Q: What does r2SCAN give for Pd4Te (0 0 1) (P-42_1c, no. 114) (t_film = 11.5 Å)?
A: The surface formation energy is 1.14 J m⁻².

Task: estimate the PBEsol+SOC result for the (001) surface of GdRuO4 (P21/c) (3.6 Å film) (remark: not the ground state).
Answer: E_vac − E_VBM 4.63 eV

Q: What does MS2 give for HgCd3Se2S2 (Amm2, no. 38)?
A: The volume is 27.2 A^3/atom.

Task: estimate the r2SCAN result for a neutral Se vacancy (site 5 of 5) in Cd3Zn3Se5Te (Cm) (36-atom cell).
Answer: computed largest energy gap near the Fermi level 1.626 eV and computed energy gap between occupied and unoccupied states 1.626 eV

Task: estimate the r2SCAN result for Ag2Mg4Ca (0 0 1) (P4_2/mnm, no. 136) (t_film = 4.5 Å).
Answer: surface formation energy 0.85 J m⁻²

Task: estimate the HSE06 result for IrRu4Sc6 (Imm2, no. 44).
Answer: computed band gap 0.00 eV

Q: What does HSE06 give for InCuO3 (11-20) (R3m, no. 160) (t_film = 8.5 Å) (remark: doubtful: the cells may differ in a second way, such as a distortion that only some of them made, so their differences needn't come from the stated change)?
A: The computed band gap is 1.59 eV.

Q: What does PBEsol give for Cu8Ba4TeSe7 (Pm, no. 6)?
A: The mean bond length at the Te site for 4-fold coordination is 2.596 angstrom and the mean bond length at the Se site for 4-fold coordination is 2.488 angstrom.

Task: estimate the HSE06 result for Zn4Cd2S5Se (Cm, no. 8).
Answer: lattice parameter along the a axis 14.79 angstrom, b lattice parameter 3.954 angstrom and lattice parameter c 9.485 angstrom

Task: estimate the r2SCAN result for a 2D slab of Ga4TeSeS2.
Answer: average nearest-neighbor distance 2.398 angstrom, vertical height h between the lowest and highest atoms 4.999 angstrom, lattice parameter along the a axis 3.767 angstrom, b lattice parameter 6.484 angstrom, mean bond length at the Se site for 3-fold coordination 2.475 angstrom and mean bond length at the Te site for 3-fold coordination 2.619 angstrom

Q: What does HSE06 give for the point defect Pb(Bi) in BiAgYb (P6_3mc, no. 186) (1 of 12 replaced) (remark: doubtful: it includes the strain energy of another functional's geometry)?
A: The substitution energy is 0.61 eV.

Q: What does r2SCAN give for Ga6P5Sb (0 1 0) (Cm, no. 8) (t_film = 11.7 Å)?
A: The E_vac − E_VBM is 5.00 eV.

Q: What does HSE06 give for Mo5Nb2TaC8 (Pm, no. 6)?
A: The computed band gap is 0.00 eV.

Q: What does HISS give for the (10-11) surface of Pt7Ag6 (R-3m) (4.5 Å film)?
A: The electronic density of states near the Fermi level (within about 0.2 eV) is 0.412 states/eV per atom.

Task: estimate the MS-PBEl result for a neutral Sn vacancy (site 2 of 2) in Ag12InSn3 (P4/mmm) (32-atom cell) (remark: doubtful).
Answer: electronic density of states near the Fermi level (within about 0.4 eV) 0.318 states/eV per atom

Q: What does PBEsol give for Pd2W3V (P4mm, no. 99)?
A: The compression modulus is 266 GPa.

Task: estimate the r2SCAN result for Cu2Au7 (P-62m, no. 189) (remark: doubtful).
Answer: electronic density of states near the Fermi level (within about 0.4 eV) 0.293 states/eV per atom

Q: What does HSE06 give for AcLi2BS4 (I-42m, no. 121)?
A: The volume is 18.8 A^3/atom.

Task: estimate the vdW-DF2 result for GaPdRhBa2 (1 0 0) (P4/nmm, no. 129) (t_film = 8.9 Å) (remark: doubtful: it includes the strain energy of another functional's geometry).
Answer: surface formation energy 0.71 J m⁻²

Task: estimate the MS0 result for the point defect Sc(Hf) in full-Heusler SnNi2Hf (1 of 8 replaced) (remark: doubtful: it includes the strain energy of another functional's geometry).
Answer: substitution energy -0.26 eV

Q: What does r2SCAN give for In2MgSr2 (1 0 0) (P4/mbm, no. 127) (t_film = 11.9 Å)?
A: The average nearest-neighbor distance is 3.170 angstrom, the film thickness measured between the outermost atomic centers is 10.82 angstrom and the closest atom–atom distance is 2.964 angstrom.

Q: What does r2SCAN give for the point defect Ag(Ir) (site 2 of 2) in Zn3Ir3Mg2 (Amm2, no. 38) (1 of 9 replaced)?
A: The electronic density of states near the Fermi level (within about 0.4 eV) is 0.344 states/eV per atom.

Q: What does vdW-DF2 give for the point defect Vac(Ni)^{0} (site 1 of 3) in AuNi4La2Sb3 (P-4m2, no. 115) (30-atom cell, chemical potentials of the pure elements) (remark: doubtful: it includes the strain energy of another functional's geometry)?
A: The E_form is -0.19 eV.

Task: estimate the HSE06 result for the point defect Na(Si) in Ti3C2Si MAX phase (1 of 8 replaced).
Answer: electronic density of states near the Fermi level (within about 0.4 eV) 0.290 states/eV per atom